PBEsol+D3(BJ) predicts that C5H2BrI2N (P21/c) (remark: doubtful: it includes the strain energy of another functional's geometry) has a heat of formation of 0.06 eV per atom.
PBEsol gives MgSc3Ni2 (P4/mmm) a heat of formation of -0.35 eV per atom.